compound, space group, experiment, functional, remark, result
ZnMo2O7, P21, -, r²SCAN, signs depend on the cell's orientation, piezoelectric modulus e34 0.02 C m⁻²; piezoelectric modulus e36 0.04 C m⁻²
Nb5Si3, I4/mcm, linear thermal expansion coefficient 7.3 10⁻⁶/K, r²SCAN, -, average linear thermal expansion coefficient at 300 K 5.9 ppm/°C; linear thermal expansivity α averaged over the range 300–1000 K 6.5 ppm/°C; fully quasi-harmonic thermal expansion coefficient at 300 K 6.1 ppm/°C; electronic thermal expansion coefficient αel 0.1 ppm/°C; Gruneisen constant at 300 K 1.58; rate of pressure rise with temperature at constant volume at 300 K 3.6 MPa/K
perovskite ScVO3, -, -, r2SCAN+U, without LO-TO splitting, highest optical phonon frequency at Γ 685 cm-1
Ba4GeP4, P-43n, -, r2SCAN and r2SCAN+rVV10, -, εs 18.4